DFT results

TaTi2Si2C5 in P3m1 by AM05 => heat of formation 0.0 eV/atom
RuZrNbN2 in R3m by PET-OMat-S (machine-learned potential) => heat of formation -0.8 eV/atom
SrMg2Au2Al2 in R-3m by PET-MAD-S 1.6 (machine-learned potential) => heat of formation -0.5 eV/atom
Y3CuS6 in P-1 by r2SCAN => heat of formation -1.8 eV/atom
La9Ru2Sn3 in P-3m1 by r2SCAN => heat of formation -0.6 eV/atom
MgHg2ZnTe4 in R3m by r2SCAN => heat of formation -0.3 eV/atom
B5PAs2Sb2 in I-4m2 by r2SCAN => heat of formation 0.1 eV/atom
Pb5S2SeTe2 in I4mm by r2SCAN => heat of formation -0.6 eV/atom
RbNaBi2Ti4O12 in Amm2 by HSE06 => heat of formation -2.5 eV/atom
GaInCr2O8 in P-3m1 by MS-PBEl => heat of formation -1.5 eV/atom
CrFe3 in P-6m2 by WC => heat of formation 0.1 eV/atom
YSc2GaN4 in P1, P1 order with 54% unlike pairs by r2SCAN => heat of formation -1.6 eV/atom
SrCaS4 in C2/m by r2SCAN => heat of formation -1.5 eV/atom
Cd4Mg3S2Se5 in R3m by r2SCAN => heat of formation -1.0 eV/atom
NiCr2TiSe6 in R3 by r2SCAN => heat of formation -0.8 eV/atom
Ta4MoTe10 in R3m by rVV10 => heat of formation -0.2 eV/atom